## orthorhombic dilithium iron tetrachloride [Cmmm, #65], neutral Cl-on-Li antisite, 28-atom cell
PBEsol results
DOS near E_F (about ±0.4 eV): 0.388 states/eV per atom
degree of spin polarisation around E_F: -56.99 %
total spin moment per cell: 17.69 μB
max. atomic spin moment m_s: 3.608 μB

## trigonal Ga2AlP2As [P3m1, #156], neutral Ga interstitial, 24-atom cell, from the pure elements
r²SCAN+D3(BJ) results
remark: doubtful: it includes the strain energy of another functional's geometry
energy of formation: 3.82 eV

## rutile SnO2 [P42/mnm], (110) surface, 10.1 Å film
RPBE results
remark: doubtful: it includes the strain energy of another functional's geometry
specific surface energy: 0.86 J m⁻²

## hexagonal Ge3C [P63mc, #186], (11-20) facet, 7.3 Å film
PBE results
valence band maximum below the vacuum level: 4.29 eV